DFT results

Calculations on the recoil ejection of Cl from the surface of Si(111) surface capped with one H per outermost atom and then modified by adding HCl at an areal density of 0.9 nm⁻² (kick along the outward normal to the Cl atom, which has 1 Cl-Si bond to the surface and lies 0.15 Å below the highest atom, 1.15 nm² cell at 0 K) with r2SCAN molecular dynamics (remark: this method missed its lab check on differences between elements' cohesive energies) yield a recoil energy at the ejection threshold of 4.77 eV and a ratio of the threshold recoil energy T_th to the fixed-atom removal energy E_rem of 1.15.

Calculations on the recoil ejection of O from the surface of (101)-oriented α-cristobalite SiO2 with surface fluorine at an areal density of 4.9 × 10¹⁴ cm⁻² (kick 50° from the outward normal at a random open azimuth to the O atom, which has 2 O-Si bonds to the surface and lies 1.42 Å below the highest atom, 1.63 nm² cell at 0 K) with r2SCAN molecular dynamics (remark: not checked against measurements; it probably has to squeeze past another atom) yield a recoil energy at the ejection threshold of 13.7 eV and a ratio of the threshold recoil energy T_th to the fixed-atom removal energy E_rem of 1.44.

With r2SCAN molecular dynamics, we obtain for the recoil ejection of N from the surface of β-Si3N4(0001) with 6.0 F and 6.0 NH per nm² (kick along the outward normal to the N atom, which has 3 N-Si bonds to the surface and lies 1.13 Å below the highest atom, 1.50 nm² cell at 0 K) (remark: not checked against measurements) a recoil energy at the ejection threshold of 13.7 eV and a ratio of the threshold recoil energy T_th to the fixed-atom removal energy E_rem of 1.17.